First-principles data

crystal & case & theory & remark & ΔEB(O 1s, initial state) with respect to the pristine-film O average [eV] & initial-state ΔBE(O 1s) vs. the same atom without the defect [eV] \\
\hline
low-density amorphous InGaZnO4 (5.24 g/cm³) & O atom (bonded to 2 In and 1 Zn; 3.57 Å from the defect) at an O vacancy (charge 0; the missing O was bonded to 1 In, 1 Ga and 1 Zn; nearest metals In at 1.4 Å, Ga at 1.4 Å, Zn at 2.6 Å, Zn at 3.4 Å and Zn at 3.5 Å) & r²SCAN & not checked against measurements; a learned potential made the glass; with the core hole its sign may differ & -0.76 & 0.09 \\